When C13H12BrCl2NO5 [P-1, triclinic] is calculated with r2SCAN+rVV10 shifted to the HSE06 gap, the 589 nm refractive index along an indicatrix axis inclined at 38° to a is 1.62, the n (λ = 589 nm, E at 40° to c) is 1.84 and the principal refractive index at 589 nm (42° from b) is 1.99.

When C18H16N2 [P21/c, monoclinic] is calculated with r2SCAN+rVV10, the mean atoms-in-molecules (AIM) charge on C is 0.10 e, the mean atoms-in-molecules (AIM) charge on H is 0.05 e and the mean atoms-in-molecules (AIM) charge on N is -1.35 e.

When NaSr2IO6 [P21/c] is calculated with hybrid DFT (HSE06), the calculated direct gap E_g^dir is 4.84 eV, the calculated E_g^SOC is 4.74 eV and the calculated SOC-corrected minimum direct gap is 4.84 eV.

We ran DFT (r2SCAN) on IrPdSn4 [P4/mmm, tetragonal] and found that its n(Sn 5p) per atom summed over filled states is 2.5 and its occupied Sn 5p band center relative to the Fermi level is -3.83 eV.